In8AgMg5 (space group I-4) was studied in r²SCAN, where its reflectance at a wavelength of 450 nm equals 83 %, its reflectance at a wavelength of 550 nm equals 82 %, its reflectance at a wavelength of 633 nm equals 82 % and its reflectance at a wavelength of 650 nm equals 82 %.

Within r²SCAN, Sc3MgY3S8 (space group R-3m) is found to have a CIE L* of 43, a colour parameter a* of 34, a CIE 1976 b* coordinate of 18 and a CIELAB chroma C* of 39.

AmRb2Br6 (space group C2/m) was studied in r2SCAN+rVV10, where its minimum Am–Br interatomic distance equals 2.74 angstrom and its minimum Rb–Br interatomic distance equals 3.59 angstrom.

Within r2SCAN+rVV10, Bi2TlCl7 (space group P-1) is found to have a minimum Bi–Cl interatomic distance of 2.57 angstrom and a minimum Tl–Cl interatomic distance of 3.24 angstrom.

Within r²SCAN, PdSrAs (space group P-6m2) is found to have a wavelength of the reflectance dip of 690 nm and a R_min at the reflectivity dip of 32 %.

Within r²SCAN, InRu2Ge (space group P4/mmm) is found to have a shear modulus G of 71.8 GPa, a modulus of elasticity in tension of 192 GPa, a Poisson's ratio of 0.34, a density ρ of 10.8 g/cm3, an inverse volume compressibility of 199 GPa and a universal anisotropy index (5G_V/G_R + K_V/K_R − 6) of 0.49.

Ga8In3 (space group Immm) was studied in r²SCAN, where its Ga–Ga nearest-neighbor distance equals 2.47 angstrom and its minimum In–Ga interatomic distance equals 3.16 angstrom.

Within r²SCAN, PtRh3La2As4 (space group P-4m2) is found to have a mean net atomic charge of La from Bader analysis of 1.61 e, a mean net atomic charge of Rh from Bader analysis of -0.47 e, a mean net atomic charge of Pt from Bader analysis of -0.70 e and a mean net atomic charge of As from Bader analysis of -0.27 e.

Within r²SCAN, Zr2HfY3N6 (space group C2/m) is found to have a n(N 2p) per atom summed over filled states of 4.1 and a N 2p-band center vs. E_F (occupied states) of -4.53 eV.

Within r²SCAN, Sn3Mn (space group P-1) is found to have a minimum Mn–Sn interatomic distance of 2.80 angstrom.

RbYTe2O6 (space group Pnma) was studied in r²SCAN, where its shear modulus G equals 21.1 GPa, its modulus of elasticity in tension equals 50.3 GPa, its Poisson's ratio equals 0.19, its density ρ equals 4.80 g/cm3, its inverse volume compressibility equals 20.4 GPa and its universal anisotropy index (5G_V/G_R + K_V/K_R − 6) equals 2.6.

Within r²SCAN, Cu2BaGe (space group P63/mmc) is found to have a minimum Cu–Ge interatomic distance of 2.48 angstrom and a minimum Ba–Cu interatomic distance of 3.16 angstrom.

KScCrCl6 (space group C2/c) was studied in r2SCAN+U+rVV10, where its conduction-band effective mass equals 36.00 m_e.

AgPdLa2As2O2 (space group P-4m2) was studied in r²SCAN, where its plasma frequency equals 3.22 eV, its v_F,rms equals 3.95 ×10⁵ m/s, its interconnect figure of merit ρλ equals 19.9 ×10⁻¹⁶ Ω m², its minimum plasma energy ħω_p equals 0.86 eV, its plasma frequency along the direction where it is highest equals 3.89 eV and its best-axis ρλ equals 13.8 ×10⁻¹⁶ Ω m².

Within r²SCAN, Y4As3P (space group Cmmm) is found to have an electronic density of states at the Fermi level N(E_F) of 0.075 per eV per atom.

Within r²SCAN, RaMg3Pb2 (space group C2/m) is found to have an average volume of radium atoms by Bader partitioning of 36.4 Å3, an average volume of magnesium atoms by Bader partitioning of 10.9 Å3 and an average volume of lead atoms by Bader partitioning of 58.8 Å3.

Ga3Ni2Mg (space group Cmcm) was studied in r²SCAN, where its partial DOS of Ni 3d states at E_F per eV and Ni atom equals 0.47, its partial DOS of Ga 4s states at E_F per eV and Ga atom equals 0.065 and its partial DOS of Ga 4p states at E_F per eV and Ga atom equals 0.34.

TcAc2O6 (space group P21/c) was studied in r²SCAN, where its Curie temp. equals 19 K, its magnetic transition temperature from mean-field theory (MFT) equals 30 K, its Curie–Weiss θ equals 30 K, its spin-wave bandwidth equals 28 meV, its magnon stiffness constant D equals 42 meV Å² and its exchange stiffness coefficient equals 0.12 pJ/m.

Sn6Co6Y (space group Immm) was studied in r²SCAN, where its mean atomic volume equals 16.8 A^3/atom.

RuMn2MgC (space group P4/mmm) was studied in r²SCAN, where its reflectance at a wavelength of 450 nm equals 49 %, its reflectance at a wavelength of 550 nm equals 48 %, its reflectance at a wavelength of 633 nm equals 47 % and its reflectance at a wavelength of 650 nm equals 48 %.

FeOF (space group P21/c) was studied in r2SCAN+U, where its minimum Fe–O interatomic distance equals 1.86 angstrom and its minimum Fe–F interatomic distance equals 2.07 angstrom.

AlIn3Y5 (space group P63/mcm) was studied in r²SCAN, where its inverse volume compressibility equals 57.8 GPa.

NaKCs2Se2 (space group Ibam) was studied in r2SCAN+rVV10, where its hole effective mass along the c axis equals 1.4 m_e, its hole mass along the a-axis equals 5.4 m_e and its effective mass of holes in the b direction equals 11 m_e.

Within r²SCAN, InCuY (space group P-62m) is found to have an electronic density of states at the Fermi level N(E_F) of 0.37 per eV per atom.

Within r2SCAN+rVV10 shifted to the HSE06 gap, ordered SnTe0.25S0.75 (space group Pm) is found to have a refractive index at 589 nm at 3° to the c axis of 4.79, a refractive index at 589 nm for light polarized along b of 5.23 and an index of refraction at 589 nm approximately perpendicular to the bc-plane of 5.83.

Within r2SCAN shifted to the HSE06 gap, Fr2HfTe3O12 (space group R-3m) is found to have a photon energy hν at the 1 per micron onset of direct absorption of 3.89 eV, a theoretical excess of the optical onset over the energy gap of 0.57 eV, a photon energy hν at the 10 per micron onset of direct absorption of 4.58 eV, an α_dir(589 nm) of 0.00 per μm and an ideal PCE at 0.5 μm absorber thickness (direct transitions only) of 0.1 %.

Within r2SCAN+U shifted to the HSE06 gap, SnMnCs2O4 (space group I-4) is found to have a n(E ⊥ c) at 589 nm of 1.90 and a refractive index n in the crystallographic c direction at λ = 589 nm of 1.88.

Within r²SCAN, Ag2Y3Si3 (space group Cmcm) is found to have a partial DOS of Y 4d states at E_F per eV and Y atom of 0.40, a partial DOS of Ag 4d states at E_F per eV and Ag atom of 0.035 and a partial DOS of Si 3p states at E_F per eV and Si atom of 0.12.

Within r²SCAN, Sr2CuZn5 (space group Cmcm) is found to have a ΔE_f of -0.17 eV atom⁻¹.

IrPt2Zn5 (space group I4/mmm) was studied in r²SCAN, where its mean net atomic charge of Ir from Bader analysis equals -0.94 e, its mean net atomic charge of Pt from Bader analysis equals -0.78 e and its mean net atomic charge of Zn from Bader analysis equals 0.50 e.

InGeF5 (space group C2/m) was studied in r2SCAN+rVV10, where its bulk modulus K equals 35 GPa.

Within r²SCAN, ZnAu2Sb (space group C2/m) is found to have a ΔE_f of -0.04 eV atom⁻¹.